* magnesium nickel germanide (Mg5Ni6Ge) (space group Immm): DFT (r2SCAN) wavelength (dip in reflectance) 410 nm, reflectance (dip in reflectance) 41 %